We ran HSE06 hybrid DFT on the (010) surface of RbGeF2Cl in P21/m (12.0 Å film) and found that its EA is 1.86 eV.
We ran DFT (PBEsol) on a (11-20) slab of strontium copper arsenide (SrCuAs) in P-6m2 (4.2 Å thick layer) and found that its EA is 2.73 eV.
We ran PBEsol+D3 on the (100) surface of Cd2Hg3Te5 in Imm2 (6.9 Å film) and found that its EA is 3.74 eV.
We ran HSE06 hybrid DFT on a (001) slab of strontium chromium nitride (Sr2CrN3) in P-1 (18.1 Å thick layer) and found that its EA is 1.79 eV.
When Rb2CuCl2Br2(001) surface in Cmce (7.1 Å thick layer) is calculated with HSE06 hybrid DFT, the EA is 4.71 eV.
We ran HSE06 hybrid DFT on a (11-20) slab of calcium titanium antimonide (CaTiSb2) in R3m (4.0 Å thick layer) (remark: doubtful: this k-mesh is coarse for a metal) and found that its EA is 3.53 eV.
When the (010) surface of Cs2WO2F4 in C2/m (6.1 Å film) is calculated with DFT (PBEsol), the EA is 2.71 eV.
We ran DFT (PBEsol) on a (110) slab of sodium calcium cobalt hydride (NaCaCoH6) in F-43m (9.8 Å thick layer) and found that its EA is 2.87 eV.
When a (0001) slab of Mg3Bi2 intermetallic in R-3c (11.5 Å thick layer) is calculated with HSE06 hybrid DFT, the EA is 4.41 eV.
When a (001) slab of potassium manganese chloride (KMnCl3) in P2_1/m (8.0 Å thick layer) is calculated with r2SCAN meta-GGA (remark: not the ground state), the EA is 2.86 eV.
When the (001) surface of InAlSe2 in C2/c (7.4 Å film) is calculated with TASK, the EA is 2.67 eV.
When a (010) film of BaZnP (about 12 Å thick (on the ordered crystal's own axes), with Cd for the outermost Zn) is calculated with DFT (PBEsol), the EA is 2.88 eV.
We ran HSE06 hybrid DFT on the (11-20) surface of CaHgO2 in R-3m (3.6 Å film) and found that its EA is 2.07 eV.
We ran DFT (PBEsol) on a (11-20) slab of tin zirconium bromide (SnZrBr6) in R-3 (10.2 Å thick layer) and found that its EA is 4.59 eV.
When the (100) surface of Cs3TaO4 in I-42m (12.2 Å film) is calculated with HSE06 hybrid DFT, the EA is 1.26 eV.
When InGaBP3(010) surface in Cm (9.1 Å thick layer) is calculated with DFT-LDA, the EA is 4.50 eV.
When a (001) film of EuVO4 (about 11 Å thick) is calculated with HSE06 hybrid DFT, the EA is 5.42 eV.
When the (100) surface of PdAgO2 in C2/m (5.7 Å film) is calculated with DFT (PBEsol), the EA is 4.15 eV.
We ran r2SCAN+rVV10 on a 2D slab of platinum nickel oxide (Pt3NiO8) in R-3m (N = 2 layers) and found that its EA is 6.60 eV.
When a (001) slab of cesium oxide (CsO3) in P2_1/c (7.7 Å thick layer) is calculated with HSE06 hybrid DFT, the EA is 3.35 eV.
We ran HSE06 hybrid DFT on a (110) slab of iridium nickel oxide (IrNiO4) in I4_1md (8.8 Å thick layer) (remark: doubtful) and found that its EA is 6.88 eV.
We ran HISS on Cd5Se3Te2(100) surface in I-4m2 (6.6 Å thick layer) and found that its EA is 3.74 eV.
When Se substituting for P in a sheet of CaPS3 (1 in 6) is calculated with N12-SX (remark: doubtful: the cell's symmetry or starting geometry may have kept it from a lower structure), the EA is 5.23 eV.
We ran r2SCAN meta-GGA on a (100) slab of beryllium zinc sulfide (BeZn3S4) in I-42m (7.8 Å thick layer) and found that its EA is 5.10 eV.
When the (100) surface of SrScIn in P4/nmm (4.9 Å film) is calculated with DFT-LDA, the EA is 1.66 eV.
When the (11-20) surface of PbCdSnS3 in P3m1 (8.1 Å film) is calculated with HSE06 hybrid DFT, the EA is 3.05 eV.
When CaSe2O5(001) surface in C2/c (10.7 Å thick layer) is calculated with BEEF-vdW, the EA is 3.10 eV.
When the (11-20) surface of Ga5N2As2Sb in R3m (7.4 Å film) is calculated with HSE06 hybrid DFT, the EA is 3.47 eV.
We ran HSEsol on VGeSb(100) surface in P4/nmm (3.6 Å thick layer) (remark: doubtful) and found that its EA is 4.12 eV.
We ran DFT (PBEsol) on InAl4N2P3(11-20) surface in R3m (7.3 Å thick layer) and found that its EA is 4.27 eV.
When Pb substituting for As in a sheet of AsP3 (1 out of 12) is calculated with HSE12s (remark: doubtful), the EA is 5.24 eV.
When the (100) surface of Cd4HgSeTe4 in Imm2 (4.5 Å film) is calculated with HSE06 hybrid DFT, the EA is 3.32 eV.